DFT results

Calculations on a Sn3Se4(110) slab (space group C2/m, no. 12) (11.5 Å thick film) with optB86b-vdW yield an ionization potential of 4.97 eV. Calculations on a Ga2AlAs3(10-10) slab (space group P31m, no. 157) (12.0 Å thick film) with GAM yield an ionization potential of 5.04 eV. Calculations on an ultrathin sheet of IrPS3Se (space group C2/m, no. 12) (thickness of 2 layers) with r²SCAN+D3(BJ)-ATM+SOC yield an ionization potential of 5.83 eV. Calculations on a CsMnVCl6(11-20) slab (space group P312, no. 149) (6.3 Å thick film) with HSE yield an ionization potential of 7.52 eV. With r²SCAN+D4, we obtain for the (100) surface of SrAu2SiSe4 (space group I222) (6.6 Å film) an ionization potential of 5.86 eV. With mTASK, we obtain for the (010) surface of Pb2HgS3 (space group C2/m) (14.8 Å film) an ionization potential of 5.01 eV. Calculations on an Ag2HgSnS3Te(010) slab (space group Cm, no. 8) (4.1 Å thick film) with GGA-PBEsol yield an ionization potential of 5.88 eV. Calculations on an Y2Cu2O5(010) slab (space group C2/m, no. 12) (5.8 Å thick film) with r²SCAN yield an ionization potential of 4.33 eV. Calculations on a CdIn4Sb4S(11-20) slab (space group R3m, no. 160) (4.5 Å thick film) with r²SCAN yield an ionization potential of 5.11 eV. Calculations on Bi substituting for Te in a sheet of Te2SeO7 (1 in 8) with HSE yield an ionization potential of 8.90 eV. Calculations on a Hg4ZnSe2Te3(100) slab (space group Imm2, no. 44) (6.6 Å thick film) with GGA-PBEsol yield an ionization potential of 4.97 eV. Calculations on a Cs2ThI6(10-10) slab (space group P-3m1, no. 164) (14.5 Å thick film) with HISS+SOC yield an ionization potential of 6.42 eV. With TM, we obtain for the (11-20) surface of RbPtO6I (space group P312) (7.8 Å film) an ionization potential of 5.97 eV. Calculations on an ultrathin sheet of Ga6Te5Se (space group Cm, no. 8) (layer count 1) with PBEsol+D3(BJ) (remark: doubtful) yield an ionization potential of 4.90 eV. Calculations on a Eu2H3Br(11-20) slab (space group P-3m1, no. 164) (4.0 Å thick film) with r²SCAN yield an ionization potential of 2.28 eV. With N12-SX, we obtain for a Fr2KAlCl6(110) slab (space group Fm-3m, no. 225) (11.2 Å thick film) an ionization potential of 7.08 eV. With LDA, we obtain for a LiC2HO2(010) slab (space group P-1, no. 2) (4.7 Å thick film) an ionization potential of 6.45 eV. Calculations on a CdHgZn3Se5(100) slab (space group Imm2, no. 44) (6.2 Å thick film) with GGA-PBEsol yield an ionization potential of 5.33 eV. With HSE, we obtain for a ScNbPt2Sn2(100) slab (space group Pmn21, no. 31) (4.4 Å thick film) an ionization potential of 4.35 eV. With HSE, we obtain for a LaYCu2O4(11-20) slab (space group P-3m1, no. 164) (7.3 Å thick film) an ionization potential of 4.79 eV. Calculations on a Ga2Ti2O7(010) slab (space group P21/c, no. 14) (4.9 Å thick film) with HSE yield an ionization potential of 8.10 eV. Calculations on a lithium azide(11-20) slab (space group R-3m, no. 166) (4.9 Å thick film) with GGA-PBEsol yield an ionization potential of 5.84 eV. Calculations on an InAl3P4(010) slab (space group Cm, no. 8) (5.9 Å thick film) with r²SCAN yield an ionization potential of 5.90 eV. With GGA-PBEsol, we obtain for a Tl2MnSnCl6(11-20) slab (space group R-3, no. 148) (14.8 Å thick film) (remark: not the ground state) an ionization potential of 5.18 eV. With GGA-PBEsol, we obtain for a BeTlCl3(110) slab (space group C2/m, no. 12) (13.5 Å thick film) an ionization potential of 6.83 eV. With AM05, we obtain for a CuIn2AsSe2(100) slab (space group I-4m2, no. 119) (8.4 Å thick film) an ionization potential of 4.60 eV. Calculations on a K2TlPO4(100) slab (space group Imm2, no. 44) (5.7 Å thick film) with GGA-PBEsol yield an ionization potential of 3.23 eV. With HSE, we obtain for a Cu2HfSSe2(001) slab (space group C2/m, no. 12) (13.3 Å thick film) an ionization potential of 4.99 eV. Calculations on an ultrathin sheet of TeSe2 with GGA-PBEsol yield an ionization potential of 5.56 eV. With GGA-PBEsol, we obtain for the (110) surface of chalcopyrite GaAlAs2 (space group I-42d) (18.0 Å film) an ionization potential of 5.12 eV. With GGA-PBEsol, we obtain for the (100) surface of GaP (space group P42/mnm) (13.3 Å film) an ionization potential of 5.38 eV. In experiments on GaP (F-43m), the ionisation energy is 5.65 eV ((100) face, cleaned and annealed surface, UV photoemission). Calculations on a silver aluminum selenide(11-20) slab (space group P3m1, no. 156) (5.6 Å thick film) with optB88-vdW yield an ionization potential of 5.77 eV.